DFT results

RhTa (No. 129), (001) slab, d_slab = 6.0 Å
functional: r²SCAN-L
calculated band-gap energy: 0.0 eV
experimental value: bulk RhTa (phase not stated): band gap = 0 eV (a metal, no gap)

Au4ZrLi (No. 216)
functional: MACE-MPA-0 (machine-learned potential)
volume per atom: 19 Å³ per atom

MoO3 (No. 1), neutral Va(Mo) center (site 1 of 4), 32-site supercell, μ_Mo at the Mo-rich limit
functional: DFT (PBEsol)
E_f: 10.4 eV

Al3RuNb2, (10-10)-oriented slab, slab thickness of about 13 Å, surface indexed in the ordered cell
functional: HISS+SOC
work function: 4.1 eV

Co3GaAl3 (R-3m), neutral Al-on-Ga antisite, 28-atom cell
functional: optB88-vdW
density of electronic states g(E) within roughly 0.4 eV on either side of the Fermi level: 0.531 states/eV per atom
spin polarization near EF: 8.91 %
total spin magnetic moment of the cell: 2.607 μ_B
largest atomic spin magnetic moment: 0.232 μ_B

Cu2Ti (No. 63), (010) slab, d_slab = 11.3 Å
functional: HSEsol
calculated band-gap energy: 0.0 eV

MnScSi (No. 62)
functional: r2SCAN meta-GGA
density of electronic states g(E) within roughly 0.4 eV on either side of the Fermi level: 0.732 states/eV per atom
spin polarization near EF: -22.97 %
largest atomic spin magnetic moment: 3.582 μ_B

Cd6HgS6Se (R3m), neutral Cd vacancy (site 4 of 6), 42-atom cell
functional: HSE06 hybrid DFT
remark: doubtful: the moment doesn't fit the electron count, so bands are partly filled on this k-mesh
calculated largest gap near EF: 1.016 eV
calculated gap between the highest occupied and lowest unoccupied levels: 0.000 eV
total spin magnetic moment of the cell: 1 μ_B
largest atomic spin magnetic moment: 0.356 μ_B

ZnRu5Hf4 (No. 123), neutral Ru(Zn) center, supercell size: 40 atoms
functional: DFT (PBEsol)
density of electronic states g(E) within roughly 0.4 eV on either side of the Fermi level: 0.410 states/eV per atom

Ga2PdHf6 (No. 189), neutral Va(Ga) center, supercell size: 27 atoms
functional: r²SCAN+SOC
density of electronic states g(E) within roughly 0.4 eV on either side of the Fermi level: 0.864 states/eV per atom

Sn3Y4La2O2 (No. 139)
functional: r2SCAN meta-GGA
remark: doubtful: the average over energy may be far from the value at the Fermi level itself, and can even change the other way
density of electronic states g(E) within roughly 0.4 eV on either side of the Fermi level: 0.521 states/eV per atom

Pt3TiCa2Si4 (No. 21), Cu(Pt) center (4-fold site), on 1 of 9 sublattice sites
functional: r2SCAN meta-GGA
substitutional energy: 1.8 eV

Cr2Ti2C3 (No. 166)
functional: MACE-MPA-0 (machine-learned potential)
volume per atom: 10 Å³ per atom

Sc2CF2, neutral Va(C) center in a sheet, supercell size: 35 atoms
functional: HSE06 hybrid DFT
calculated largest gap near EF: 1.518 eV
calculated gap between the highest occupied and lowest unoccupied levels: 0.000 eV

In8TeS2Se5 (No. 6), two-dimensional (2D) nanosheet, layer number N = 1
functional: r²SCAN+D3(BJ)
enthalpy of formation: -0.6 eV per atom

Al3Cu2Ag3 (No. 156), (11-20) slab, d_slab = 5.7 Å
functional: HSE06 hybrid DFT
remark: doubtful
density of electronic states g(E) within roughly 0.2 eV on either side of the Fermi level: 0.213 states/eV per atom